Computed values

| Compound | Space group | Method | Remark | Energy relative to the composition-weighted average of Cs2PuCl6 and Cs2PuBr6 in their P-3m1 forms [meV/atom] |
|---|---|---|---|---|
| PuCs2Br3Cl3 | P1 | HSE06+SOC | doubtful: it includes the strain energy of another functional's geometry | 2.482 |